DFT results

amorphous ternary oxide containing gallium and zinc in a mole ratio of 1 to 5, Zn atom (bonded to 4 O; 3.40 Å from the defect) at interstitial H (charge -1; as H on metal; nearest metals Zn at 1.6 Å, Zn at 1.8 Å, Zn at 3.0 Å, Zn at 3.0 Å and Zn at 3.2 Å) / HSE06 on r2SCAN geometries (remark: such values missed their lab check; a learned potential made the glass; usually not the lowest form at this charge; the sign means little, as η is near 1) / quadrupole coupling C_Q of ⁶⁷Zn -25.7 MHz
amorphous oxide with a metal composition of In:Ga:Zn = 5:1:6, Zn atom (bonded to 4 O; 3.26 Å from the defect) at interstitial H (charge +1; as a hydroxyl; nearest metals Ga at 2.6 Å, In at 2.7 Å, In at 2.8 Å, In at 2.9 Å and Zn at 3.3 Å) / r2SCAN (remark: such values missed their lab check; a learned potential made the glass; the sign means little, as η is near 1) / quadrupole coupling C_Q of ⁶⁷Zn 17.0 MHz / field-gradient asymmetry η 0.90
amorphous ternary oxide containing indium and zinc in a mole ratio of 1 to 5, Zn atom (bonded to 4 O; 3.51 Å from the defect) at an O vacancy (charge +2; the missing O was bonded to 4 Zn; nearest metals Zn at 1.9 Å, Zn at 2.2 Å, Zn at 2.5 Å, Zn at 2.5 Å and Zn at 3.3 Å) / LAK on r2SCAN geometries (remark: such values missed their lab check; a learned potential made the glass) / quadrupole coupling C_Q of ⁶⁷Zn 16.9 MHz
amorphous oxide with a metal composition of In:Ga:Zn = 1:1:2, Zn atom (bonded to 4 O; 3.57 Å from the defect) at an O vacancy holding one H (charge -1; as H on metal; the missing O was bonded to 1 In, 1 Ga and 2 Zn; nearest metals In at 1.6 Å, Ga at 1.6 Å, Zn at 2.5 Å, Ga at 2.9 Å and Zn at 2.9 Å) / LAK on r2SCAN geometries (remark: such values missed their lab check; a learned potential made the glass; metals trap two of the electrons, and in HSE06 such forms are almost never as stable as charge +1) / quadrupole coupling C_Q of ⁶⁷Zn -18.1 MHz
amorphous In-Ga-Zn oxide (In:Ga:Zn = 2:1:3), Zn atom (bonded to 4 O and 1 H; to 4 O without the defect; 1.73 Å from the defect) at interstitial H (charge -1; as H on metal; nearest metals Zn at 1.6 Å, Zn at 1.7 Å, Ga at 2.5 Å, Zn at 2.5 Å and Ga at 3.0 Å) / LAK on r2SCAN geometries (remark: such values missed their lab check; a learned potential made the glass; usually not the lowest form at this charge) / quadrupole coupling C_Q of ⁶⁷Zn -19.9 MHz
amorphous In-Ga-Zn oxide (In:Ga:Zn = 1:3:6), Zn atom (bonded to 4 O; 2.71 Å from the defect) at an O vacancy holding one H (charge +1; as H on metal; the missing O was bonded to 1 Ga and 3 Zn; nearest metals Zn at 1.7 Å, Zn at 2.1 Å, Ga at 2.7 Å, Zn at 2.7 Å and Ga at 3.5 Å) / HSE06 on r2SCAN geometries (remark: such values missed their lab check; a learned potential made the glass; the sign means little, as η is near 1) / quadrupole coupling C_Q of ⁶⁷Zn -32.2 MHz
amorphous oxide with a metal composition of In:Ga:Zn = 1:2:1, Zn atom (bonded to 4 O; 3.94 Å from the defect) at an O vacancy holding one H (charge +1; as H on metal; the missing O was bonded to 2 In and 1 Ga; nearest metals Ga at 1.9 Å, In at 2.3 Å, In at 2.3 Å, Zn at 3.0 Å and In at 3.7 Å) / r2SCAN (remark: such values missed their lab check; a learned potential made the glass) / quadrupole coupling C_Q of ⁶⁷Zn 13.1 MHz / field-gradient asymmetry η 0.44
amorphous ternary oxide containing indium and zinc in a mole ratio of 1 to 3, Zn atom (bonded to 4 O; 2.85 Å from the defect) at an O vacancy with one H 2.2 Å away (charge -1; as H on metal; the missing O was bonded to 1 In and 3 Zn; the metals nearest to the vacant site are Zn at 1.6 Å, In at 1.9 Å, Zn at 2.1 Å, Zn at 2.2 Å and Zn at 3.2 Å) / LAK on r2SCAN geometries (remark: such values missed their lab check; a learned potential made the glass; the structure isn't a minimum in HSE06; it may ionize in a larger cell; metals trap two of the electrons, and in HSE06 such forms are almost never as stable as charge +1) / quadrupole coupling C_Q of ⁶⁷Zn 29.4 MHz
amorphous Ga-Zn oxide (Ga:Zn = 1:2), Zn atom (bonded to 4 O; 2.37 Å from the defect) at an O vacancy (charge 0; the missing O was bonded to 1 Ga and 3 Zn; nearest metals Ga at 1.4 Å, Zn at 2.0 Å, Zn at 2.4 Å, Zn at 2.5 Å and Ga at 3.4 Å) / HSE06 on r2SCAN geometries (remark: such values missed their lab check; a learned potential made the glass; includes a lasting rearrangement of the glass) / quadrupole coupling C_Q of ⁶⁷Zn 24.2 MHz
amorphous ternary oxide containing indium and zinc in a mole ratio of 1 to 1, Zn atom (bonded to 4 O at 1.98 to 2.08 Å), quenched structure 5, no defects / r2SCAN with semicore states (remark: such values missed their lab check; a learned potential made the glass; the sign means little, as η is near 1) / quadrupole coupling C_Q of ⁶⁷Zn 16.9 MHz
amorphous ternary oxide containing indium and zinc in a mole ratio of 1 to 2, Zn atom (bonded to 5 O; 3.71 Å from the defect) at interstitial H (charge -1; as a hydroxyl; nearest metals Zn at 2.3 Å, In at 2.4 Å, Zn at 2.5 Å, Zn at 2.6 Å and In at 3.1 Å) / LAK on r2SCAN geometries (remark: such values missed their lab check; a learned potential made the glass; it may ionize in a larger cell; metals trap two of the electrons, and in HSE06 such forms are almost never as stable as charge +1; includes a lasting rearrangement of the glass; the sign means little, as η is near 1) / quadrupole coupling C_Q of ⁶⁷Zn -23.3 MHz
amorphous oxide with a metal composition of In:Ga:Zn = 2:1:2, Zn atom (bonded to 5 O; 3.73 Å from the defect) at interstitial H (charge -1; as H on metal; nearest metals Zn at 1.6 Å, In at 1.9 Å, Ga at 3.4 Å, Zn at 3.5 Å and Zn at 3.5 Å) / LAK on r2SCAN geometries (remark: such values missed their lab check; a learned potential made the glass; usually not the lowest form at this charge) / quadrupole coupling C_Q of ⁶⁷Zn 13.9 MHz
amorphous In-Ga-Zn oxide (In:Ga:Zn = 3:1:1), Zn atom (bonded to 4 O; 2.15 Å from the defect) at an O vacancy (charge +2; the missing O was bonded to 2 In and 2 Zn; nearest metals Zn at 2.1 Å, In at 2.2 Å, In at 2.4 Å, Zn at 3.1 Å and In at 3.8 Å) / LAK on r2SCAN geometries (remark: such values missed their lab check; a learned potential made the glass) / quadrupole coupling C_Q of ⁶⁷Zn 27.1 MHz
amorphous ternary oxide containing gallium and zinc in a mole ratio of 2 to 1, Zn atom (bonded to 3 O; 3.92 Å from the defect) at an O vacancy (charge +2; the missing O was bonded to 2 Ga and 1 Zn; nearest metals Ga at 2.3 Å, Zn at 2.3 Å, Ga at 2.4 Å, Ga at 3.1 Å and Ga at 3.4 Å) / HSE06 on r2SCAN geometries (remark: such values missed their lab check; a learned potential made the glass) / quadrupole coupling C_Q of ⁶⁷Zn 53.4 MHz
amorphous In-Ga-Zn oxide (In:Ga:Zn = 1:4:1), Zn atom (bonded to 4 O; 3.63 Å from the defect) at interstitial H (charge -1; as H on metal; nearest metals Zn at 1.7 Å, In at 1.8 Å, Ga at 2.8 Å, Ga at 2.9 Å and Ga at 3.4 Å) / r2SCAN (remark: such values missed their lab check; a learned potential made the glass; usually not the lowest form at this charge) / quadrupole coupling C_Q of ⁶⁷Zn -18.4 MHz / field-gradient asymmetry η 0.77
amorphous oxide with a metal composition of In:Ga:Zn = 5:1:3, Zn atom (bonded to 5 O; 3.76 Å from the defect) at an O vacancy with one H 3.0 Å away (charge -1; as H on metal; the missing O was bonded to 1 Ga and 2 Zn; the metals nearest to the vacant site are Ga at 1.6 Å, Zn at 1.7 Å, Zn at 2.0 Å, Zn at 3.0 Å and Zn at 3.2 Å) / HSE06 on r2SCAN geometries (remark: such values missed their lab check; a learned potential made the glass; it may ionize in a larger cell; metals trap two of the electrons, and in HSE06 such forms are almost never as stable as charge +1) / quadrupole coupling C_Q of ⁶⁷Zn 19.3 MHz